First-principles data

[DFT (r2SCAN)] ThCo₂B₂ (space group I4/mmm): net magnetization = 0.00 μ_B/atom
[DFT (r2SCAN)] Y₂OsAl₄Ge₂ (space group I4/mmm): mean atomic volume = 19.4 A^3/atom
[PBE+U] Li₅Fe₃O₈ (space group P2/m): theoretical density = 3.80 g/cm3
[DFT (r2SCAN)] Zr₂BeSiS (space group P-6m2): mean atomic volume = 16.2 A^3/atom
[DFT (r2SCAN)] Co₂InSe₄ (space group Pmn2₁): transport spin polarization for the optimal current direction = 0.0 %, maximal altermagnetic spin-splitting energy = 0.00 eV, mean altermagnetic band splitting = 0.000 eV, altermagnetic (AM) stabilisation energy ΔE = min(E_non-AM) − min(EAM) = -8.6 meV per magnetic atom
[r2SCAN+rVV10] Rb₂CaBeF₆ (space group Fm-3m): formation energy from the elements = -3.48 eV/atom
[r2SCAN+U] PbVO3 (space group P4mm): theoretical Eg^dir = 1.86 eV
[DFT (r2SCAN)] LiCrSe₂ (space group P-3m1): theoretical band gap = 1.05 eV
[DFT (PBE)] Li₃NbS₄ (space group I-43m): mean atomic volume = 19.4 A^3/atom
[DFT (r2SCAN)] MgSnAsP (space group Pna2₁): formation energy from the elements = -0.41 eV/atom
[r2SCAN+rVV10] KNi₂AlO₆ (space group P1): shear modulus μ = 42.2 GPa, Young modulus = 107 GPa
[DFT (PBE)] CaZrCoSi (space group P4/nmm): theoretical density = 4.22 g/cm3, E_compound − E_competing phases = 85 meV/atom, cohesive energy of the solid = 4.99 eV/atom, Fermi-level density of states = 1.05 per eV per atom
[DFT (r2SCAN)] Co₇Ni (space group R-3m): net magnetization = 1.66 μ_B/atom
[r2SCAN+rVV10] Rb₂SrBr₂Cl₂ (space group I2₁2₁2₁), ISPIN = 1: theoretical density = 3.70 g/cm3, cohesive energy of the solid = 3.66 eV/atom
[DFT (r2SCAN)] NaLa₂TaO₆ (space group I4/m): net magnetization = 0.00 μ_B/atom
[DFT (r2SCAN)] CaMgF4 (space group I41/a): theoretical Eg^dir = 7.98 eV